PET-OMat-S (machine-learned potential) gives AgPdAu2In in P3m1 an energy of formation of -0.15 eV/atom.